Calculated properties

When a neutral La vacancy (next to 3 Sb and 3 Te) in La6BiSb3Te2 (P-1, triclinic) (supercell size: 36 atoms, reference: pure elements) is calculated with r2SCAN+SOC (remark: doubtful: it includes the strain energy of another functional's geometry), the ΔE_f is 3.04 eV.
We ran optB88-vdW on a neutral Nb vacancy (site 2 of 2) in TaNb2VN4 (P3m1, trigonal) (supercell size: 32 atoms, reference: pure elements) (remark: doubtful: it includes the strain energy of another functional's geometry) and found that its ΔE_f is 3.53 eV.
We ran PBEsol on a neutral Si vacancy in ordered Ge0.75Si0.25 (Pmmn, orthorhombic) (32-site supercell, μ_Si at the Si-rich limit) and found that its ΔE_f is 2.63 eV.
When neutral antisite In on the Zr sublattice in ZrInSb2 (Amm2, orthorhombic) (supercell size: 24 atoms, reference: pure elements) is calculated with BLYP (remark: doubtful: it includes the strain energy of another functional's geometry), the ΔE_f is 2.44 eV.
We ran r²SCAN on neutral O in an interstitial position in WMo8 (I4/mmm, tetragonal) (27-site supercell, μ_W at the W-rich limit) and found that its ΔE_f is 0.17 eV.
We ran MACE-MPA-0 (machine-learned potential) on neutral antisite Zn on the Si sublattice (8-fold site) in Sc2Pt4ZnSi3 (P-4m2, tetragonal) (supercell size: 30 atoms, reference: pure elements) and found that its ΔE_f is 0.44 eV.
When a neutral S vacancy (next to 3 Mg and 1 Zn) in ordered Mg0.25Cd0.5Zn0.25S (R3m, rhombohedral) (supercell size: 32 atoms, reference: pure elements) is calculated with PBEsol, the ΔE_f is 3.94 eV.
We ran MACE-MPA-0 (machine-learned potential) on neutral antisite Tl on the Ac sublattice in AcYTl2Se4 (P2/m, monoclinic) (supercell size: 32 atoms, reference: pure elements) and found that its ΔE_f is 4.77 eV.